r2SCAN meta-GGA run on Sc₄Co₄Ge₇ [I4/mmm, No. 139] finished: 4p-projected electron count per Ge site in the occupied bands = 3.0, occupied Ge 4p band centre relative to EF = -3.44 eV